| compound | space group | theory | remark | maximum zone-center phonon frequency (no LO-TO splitting) [cm^-1] |
|---|---|---|---|---|
| K2SCl4Br2 | I4/mmm | PET-OMat-S (machine-learned potential) | without LO-TO splitting | 326 |